Computed values

Formula & Symmetry & Case & Method & Remark & Result \\
\hline
R-niobium pentoxide & - & S incorporated on the O sublattice (SO), site 4i at 0.15 0 0.51 & r2SCAN with HSE06 band edges & further charges may be stable & trap level E$_t$ − E$_v$ (+4/0) 2.70 eV; trap depth E$_c$ − E$_t$ (+4/0) 1.02 eV \\
Sb(0001) deposited on ScN(001) (rock salt structure) & - & - & r2SCAN+rVV10 & - & vertical distance across the interface 3.15 Å \\
Tl3AgTe2Se6 & C2/m & - & r2SCAN+rVV10 & - & energy above hull (E$_{hull}$) 20 meV/atom \\
V2Ni4Pt3 & P-1 & - & r2SCAN+SOC & - & m$_L$(V) with the spin axis along [−0.76 1 −0.40] 0.000 μ_B; m$_L$(V) with the spin axis along [0.70 1 0.20] -0.005 μ_B \\
CaAs2O6 & P-31m & Cl on O's site, in the growth that favours it most & r2SCAN with HSE06 band edges & - & E$_f$(q = +1, E$_F$ = E$_{VBM}$) -0.81 eV \\
Ba$_3$IrO$_6$Zn & C2/c, No. 15 & - & DFT-r2SCAN & - & absolute value of the nuclear quadrupole coupling constant of iridium 466 MHz; highest NQR transition frequency for Ir 267 MHz \\
Ag$_2$AsO$_6$V & P$\bar{1}$, No. 2 & As-on-vanadium antisite defect (As$_\text{V}$), in the growth that favours it most & r2SCAN with HSE06 band edges & further charges may be stable & E$_f$(q = +1, E$_F$ = E$_{VBM}$) 0.18 eV; E$_f$(q = 0, E$_F$ = E$_{VBM}$) 0.86 eV \\
VWCr2 & Fm-3m & - & DFT-r2SCAN & - & universal anisotropy index A^U 0.85 \\
Ca$_2$Ir$_3$Ni & R$\bar{3}$m, No. 166 & 193Ir Mössbauer spectroscopy & DFT-r2SCAN & - & quadrupole splitting ΔE$_Q$ of Ir -3.05 mm/s; principal EFG component V$_{zz}$ at the Ir site -18.7 ×10²¹ V/m²; EFG asymmetry (Ir) 0.60 \\
LiAlSi2O6 & C2/c & Si on Al's site, in the growth that favours it most & r2SCAN with HSE06 band edges & - & formation energy ΔE$_f$ with the Fermi level at the center of the bandgap 0.57 eV \\
Y8PdZn2 & C2/m & - & DFT-r2SCAN & - & maximum ρλ over the transport axes 67.7 ×10⁻¹⁶ Ω m² \\
melilite-type Ba$_2$Ge$_2$MgO$_7$ & - & hole carriers & r2SCAN+SOC & The holes are so heavy that they may hop rather than move in bands, which the calculation assumes & peak thermoelectric power factor per relaxation time at 600 K 8.6 ×10¹⁰ W/(m K² s); peak thermoelectric power factor per relaxation time at 900 K 8.5 ×10¹⁰ W/(m K² s) \\
AuCaSi$_3$Sr & Fmmm, No. 69 & 197Au Mössbauer spectroscopy & DFT-r2SCAN & - & quadrupole splitting ΔE$_Q$ of Au 4.19 mm/s; principal EFG component V$_{zz}$ at the Au site 39.5 ×10²¹ V/m²; EFG asymmetry (Au) 0.04 \\
Ba$_2$InSe$_5$Y & Cmc2$_1$, No. 36 & - & HSE06+SOC & - & undoped Seebeck coefficient α at 900 K (scattering rate ∝ DOS) -1058 uV/K \\
BaIrCu2 & R3m & - & DFT-r2SCAN & - & absolute value of the nuclear quadrupole coupling constant of iridium 502 MHz; highest NQR transition frequency for Ir 251 MHz \\
Ir$_2$TaZn & I4/mmm, No. 139 & - & DFT-r2SCAN & - & absolute value of the nuclear quadrupole coupling constant of iridium 216 MHz; highest NQR transition frequency for Ir 108 MHz \\
Ba$_3$O$_9$W$_2$ & R$\bar{3}$c, No. 167 & La incorporated on the Ba sublattice (LaBa), in the growth that favours it most & r2SCAN with HSE06 band edges & - & formation energy ΔE$_f$ with the Fermi level at the center of the bandgap 0.13 eV \\
CuHgPaTe$_3$ & P2$_1$/m, No. 11 & - & r2SCAN+rVV10 & - & absolute value of the nuclear quadrupole coupling constant of mercury 19.3 MHz; highest NQR transition frequency for Hg 11.1 MHz \\
LaO$_6$Rh$_2$Sr & Imm2, No. 44 & - & DFT-HSE06 & - & calculated E$_g$ 0.37 eV \\
AgIr$_2$Mg$_8$ & C2/m, No. 12 & - & DFT-r2SCAN & - & principal EFG component V$_{zz}$ at the Ir site -4.87 ×10²¹ V/m²; EFG asymmetry (Ir) 0.11; absolute value of the nuclear quadrupole coupling constant of iridium 96.1 MHz; highest NQR transition frequency for Ir 48.1 MHz \\
VRu3P2 & Pmc21 & - & r2SCAN+SOC & - & m$_L$(V) with spins along the a direction 0.007 μ_B; vanadium orbital moment m$_{orb}$ for S ∥ c 0.004 μ_B \\
NiPd$_2$ & I4/mmm, No. 139 & - & r2SCAN+SOC & - & palladium orbital moment m$_{orb}$ for S ∥ c 0.036 μ_B \\
barium orthogermanate & P2$_1$/c, No. 14 & Al incorporated on the Ge sublattice (AlGe), in the growth that favours it most & r2SCAN with HSE06 band edges & further charges may be stable & formation energy ΔE$_f$ with the Fermi level at the center of the bandgap -0.42 eV \\
GeNi$_2$Pt & P4/mmm, No. 123 & - & DFT-r2SCAN & - & principal EFG component V$_{zz}$ at the Ge site 0.04 ×10²¹ V/m²; EFG asymmetry (Ge) 0.00; absolute value of the nuclear quadrupole coupling constant of germanium 0.205 MHz; highest NQR transition frequency for Ge 0.034 MHz \\